Q: What does DFT-HSE06 give for a (100)-oriented SnTiZr surface [I4/mmm, No. 139] (5.9 Å thick film) (remark: doubtful)?
A: The E$_{vac}$ − E$_{F}$ is 4.05 eV.

Q: What does r2SCAN+rVV10 give for a (010)-oriented NiIrY$_{2}$ surface [Amm2, No. 38] (7.7 Å thick film)?
A: The E$_{vac}$ − E$_{F}$ is 3.31 eV.

Task: estimate the DFT-PBEsol result for a (010)-oriented Ni$_{3}$PtSi$_{4}$ surface [P2$_{1}$/m, No. 11] (8.5 Å thick film).
Answer: E$_{vac}$ − E$_{F}$ 4.77 eV

Q: What does DFT-HSE06 give for a (11-20)-oriented Cu$_{4}$Ag$_{2}$Pt surface [R3m, No. 160] (4.1 Å thick film)?
A: The E$_{vac}$ − E$_{F}$ is 4.39 eV.

Q: What does HSE12s give for neutral $\mathrm{Vac_{V}}$ (site 3 of 3) in a sheet of V$_{3}$WSe$_{8}$ (36-atom supercell) (remark: doubtful: this k-mesh is coarse for a metal)?
A: The E$_{vac}$ − E$_{F}$ is 5.63 eV.

Q: What does DFT-PBEsol give for the (110) surface of MgRh2Si [Fm-3m] (4.2 Å film)?
A: The E$_{vac}$ − E$_{F}$ is 4.29 eV.

Q: What does DFT-PBEsol give for a (11-20)-oriented TaZr$_{2}$C$_{2}$N surface [P3m1, No. 156] (6.5 Å thick film)?
A: The E$_{vac}$ − E$_{F}$ is 3.49 eV.

Task: estimate the DFT-HSE06 result for the (111) surface of Ca2Rh [Fm-3m] (11.8 Å film).
Answer: E$_{vac}$ − E$_{F}$ 2.63 eV

Task: estimate the DFT-HSE06 result for a (10-10) film of Mg3Sc3Pd2Au (about 12 Å thick (on the ordered crystal's own axes), with Ca for the outermost Mg).
Answer: E$_{vac}$ − E$_{F}$ 3.28 eV

Task: estimate the DFT-HSE06 result for a (101)-oriented Nb$_{5}$Se$_{4}$ surface [I4/m, No. 87] (9.7 Å thick film).
Answer: E$_{vac}$ − E$_{F}$ 3.78 eV

Q: What does WC give for the (100) surface of LaRhGa [P4/nmm] (6.4 Å film)?
A: The E$_{vac}$ − E$_{F}$ is 2.75 eV.

Task: estimate the HISS result for a (010)-oriented Al$_{2}$Sr$_{3}$Ge$_{2}$ surface [Immm, No. 71] (4.8 Å thick film).
Answer: E$_{vac}$ − E$_{F}$ 2.54 eV

Task: estimate the r2SCAN+rVV10 result for a (010)-oriented Co$_{5}$IrSc$_{6}$ surface [Cmmm, No. 65] (19.7 Å thick film).
Answer: E$_{vac}$ − E$_{F}$ 4.11 eV

Q: What does DFT (LDA) give for a (110) surface slab of NiCo$_{2}$Ru$_{2}$Si$_{10}$ (film thickness ~9 Å, plane indexed on the ordered lattice, Ir replacing the outermost Co atoms)?
A: The E$_{vac}$ − E$_{F}$ is 5.08 eV.

Task: estimate the DFT-HSE06 result for the (110) surface of AuCuSi [F-43m] (4.0 Å film).
Answer: E$_{vac}$ − E$_{F}$ 4.66 eV

Task: estimate the DFT-r2SCAN result for a (110)-oriented Pd$_{3}$CrTi$_{4}$ surface [P4/mmm, No. 123] (10.3 Å thick film) (remark: doubtful).
Answer: E$_{vac}$ − E$_{F}$ 4.17 eV

Q: What does DFT-PBEsol give for a (100) surface slab of HfYSb (film thickness ~8 Å, plane indexed on the ordered lattice, Sc replacing the outermost Y atoms)?
A: The E$_{vac}$ − E$_{F}$ is 3.86 eV.

Q: What does DFT-HSE06 give for the (110) surface of Mg2La3In [P4/mmm] (11.0 Å film)?
A: The E$_{vac}$ − E$_{F}$ is 3.19 eV.

Q: What does DFT-r2SCAN give for a (10-10)-oriented TiAlSiN surface [P6$_{3}$mc, No. 186] (12.3 Å thick film) (remark: doubtful: a label or description may not fit the structure that was computed)?
A: The E$_{vac}$ − E$_{F}$ is 3.74 eV.

Task: estimate the optB88-vdW result for the (11-20) surface of BaAgZn2 [R-3m] (4.5 Å film).
Answer: E$_{vac}$ − E$_{F}$ 3.16 eV

Q: What does DFT-PBEsol give for a (001)-oriented NbHf$_{2}$C$_{3}$ surface [I4/mmm, No. 139] (13.6 Å thick film) (remark: doubtful)?
A: The E$_{vac}$ − E$_{F}$ is 3.61 eV.

Task: estimate the vdW-DF3-opt2 result for a (110) film of ZrRhCuIn (about 9 Å thick, with Ag for the outermost Cu).
Answer: E$_{vac}$ − E$_{F}$ 4.33 eV

Q: What does DFT-PBEsol give for a (10-10)-oriented Sc$_{2}$SiTe surface [R-3m, No. 166] (6.8 Å thick film)?
A: The E$_{vac}$ − E$_{F}$ is 3.25 eV.

Task: estimate the DFT-HSE06 result for a (001)-oriented Mo$_{8}$WNb$_{2}$ surface [C2/m, No. 12] (20.4 Å thick film).
Answer: E$_{vac}$ − E$_{F}$ 3.58 eV